DFT results

Interstitial F next to interstitial H in monoclinic HfO2 [P21/c] (charge -1, spin 1/2, about C1 symmetry, nucleus: Hf with 7 O at 2.07 to 2.25 Å, 3.19 Å from the atom with the most spin) was studied in HSE06 hybrid DFT (remark: hardly checked against measurements for such a metal; this charge is never the stable one; the orbital term is left out, and may be large; the isotropic part lacks core polarization), where its Hf-177 isotropic HFCC equals -19.2 MHz and its dipolar ¹⁷⁷Hf hyperfine coupling constant T (A∥ = a_iso + 2T) equals 5.62 MHz.